monoclinic Sn₂CdNa₆ (C2/m, #12) (biaxial ε∥ = -2%, (100) plane) was studied in LAK, where its DOS near EF (about ±0.2 eV) equals 0.100 states/eV per atom.